{"formula": "Rb6HgS4", "sg": "P63mc", "case": "substitutional bromine impurity at the sulfur site (Br_S) (8-fold site), 1 of 16 replaced", "xc": "HSE", "remark": "doubtful", "net spin magnetisation per cell [Bohr magnetons]": 0.999}
{"formula": "MgSiO3 post-perovskite", "case": "substitutional cobalt impurity at the magnesium site (Co_Mg), 1 of 6 replaced", "xc": "GGA-PBEsol", "net spin magnetisation per cell [Bohr magnetons]": 2.999, "largest atomic spin magnetic moment [Bohr magnetons]": 2.517}